Computed values

1. BaPtGa2 [R-3m], Y substitutional on Ba, 1/8 substitution: HSE06 hybrid DFT substitutional energy -0.03 eV
2. CoNiCu4 [P3m1]: EAM (force field) C44 48.81 GPa, Poisson's ratio νH in the Hill approximation 0.316, longitudinal wave velocity of the polycrystalline aggregate 4.946 km s⁻¹, speed of sound (shear waves, polycrystal) 2.564 km s⁻¹, Debye characteristic temperature from elastic data 377.9 K
3. Ba2Ta5O9 [P4/mmm], S substitutional on O (site 1 of 4), 1/18 substitution: DFT (PBEsol) density of electronic states g(E) within roughly 0.4 eV on either side of the Fermi level 0.212 states/eV per atom
4. Mg4La2NiAu [Amm2]: r2SCAN meta-GGA average volume per atom 23.6 Å^3/atom